Simulation summary

Compound  Space group  System  Functional  Remark  Result
C  Fd-3m  W_C at a Lomer edge dislocation, Burgers vector 1/2⟨110⟩, line along ⟨110⟩, glide plane (001), core structure: 5/7 ring, one defect per 10.1 Å of line  dielectric-dependent r²SCAN hybrid on r²SCAN geometries  the same calculation in r2SCAN missed its lab check in Si; the crystal between the cell's cores is strongly sheared  binding energy to the dislocation in charge state 0 (positive = attractive) 8.06 eV
Si  Fd-3m  90° Shockley partial dislocation with an Pt interstitial, Burgers vector 1/6⟨112⟩, line along ⟨110⟩, glide plane (111), core structure: glide set, with the double-period reconstruction, one defect per 15.4 Å of line  dielectric-dependent r²SCAN hybrid on r²SCAN geometries  the same calculation in r2SCAN missed its lab check  binding energy to the dislocation in charge state 0 (positive = attractive) 1.24 eV
AsGa  F-43m  B on Ga's site at the As core of the perfect 60° dislocation, Burgers vector 1/2⟨110⟩, line along ⟨110⟩, glide plane (111), core structure: glide set, with a 5/7 ring and a single period, one defect per 16.0 Å of line  HSE06 on r²SCAN geometries  the same calculation in r2SCAN missed its lab check in Si  binding energy to the dislocation (positive = attractive) at a Fermi level 0.17 eV above the VBM 0.65 eV; binding energy to the dislocation (positive = attractive) at a Fermi level 1.08 eV above the VBM 0.65 eV
GaSb  F-43m  Be interstitial at the Ga-core 90° Shockley partial dislocation, Burgers vector 1/6⟨112⟩, line along ⟨110⟩, glide plane (111), core structure: glide set, with the double-period reconstruction, one defect per 17.3 Å of line  HSE06 on r²SCAN geometries  the same calculation in r2SCAN missed its lab check in Si; the core shifts or is rebuilt, so it depends on the defects' spacing; an electronic state is unsure  binding energy to the dislocation (positive = attractive) at a Fermi level 0.1 eV above the VBM 1.02 eV; binding energy to the dislocation (positive = attractive) at a Fermi level 0.68 eV above the VBM 0.61 eV
CSi  F-43m  N_C at the Si core of the 30° Shockley partial dislocation, Burgers vector 1/6⟨112⟩, line along ⟨110⟩, glide plane (111), core structure: glide set, with its core atoms paired along the line, one defect per 12.3 Å of line  dielectric-dependent r²SCAN hybrid on r²SCAN geometries  the same calculation in r2SCAN missed its lab check in Si  binding energy to the dislocation in charge state +1 (positive = attractive) 0.29 eV
Ta  Im-3m  Ta-site Ar impurity at the mixed dislocation (b = 1/2⟨111⟩, character angle 71°), Burgers vector b = 1/2⟨111⟩, ξ = ⟨111⟩, glide on (110), linear defect density of 1 per 8.5 Å  RPBE on PBEsol geometries  the same calculation in r2SCAN missed its lab check  binding energy to the dislocation (positive = attractive) 0.93 eV
ZnS  F-43m  Li on Zn's site at the perfect screw dislocation, Burgers vector 1/2⟨110⟩, line along ⟨110⟩, core structure: shuffle set, in the middle of a six-membered ring, one defect per 15.2 Å of line  HSE06 on r²SCAN geometries  the same calculation in r2SCAN missed its lab check in Si  binding energy to the dislocation (positive = attractive) at a Fermi level 0.13 eV above the VBM 0.54 eV; binding energy to the dislocation (positive = attractive) at a Fermi level 3.19 eV above the VBM 0.44 eV
OZn  P6_3mc  N_O at an a-type edge threading dislocation, Burgers vector 1/3⟨11-20⟩, line along [0001], glide plane (1-100), core structure: 8 ring, one defect per 10.4 Å of line  r2SCAN  this method missed its lab check in Si  binding energy to the dislocation (positive = attractive) at a Fermi level 0.18 eV above the VBM 0.45 eV; binding energy to the dislocation (positive = attractive) at a Fermi level 1.19 eV above the VBM 0.71 eV